First-principles data

At the HSE06 level, the neutral point defect V(Cs) in CsH₂N (space group P1) (supercell size: 52 atoms) shows a theoretical widest gap near the Fermi level of 2.859 eV, a theoretical gap between filled and empty levels of 0.020 eV and a net spin moment of the cell of 1 μB.

At the r²SCAN level, the (110) face of NbNiAl₂ (space group P4/mmm) (t_film = 8.0 Å) shows a theoretical band gap of 0.0 eV.

According to BEEF-vdW, Ir4Sn3Pb (space group Imm2) has a theoretical band gap of 0.0 eV.

At the PBEsol+DMFT level, Fe₂CoSn₃ (space group Cmmm) shows a theoretical band gap of 0.0 eV.